Simulation summary

formula, space group, method, remark, ΔH_mix relative to CsScTe2 (P63/mmc) and KScTe2 (P63/mmc) [meV atom⁻¹]
CsK3Sc4Te8, No. 44, BLYP, doubtful: it includes the strain energy of another functional's geometry, 4.942